Computed values

PET-OMat-S (machine-learned potential) run on Ni2AuCuIn2 (space group P-6m2) finished: lowest zone-centre optic mode frequency (negative when imaginary) = -60.21 1/cm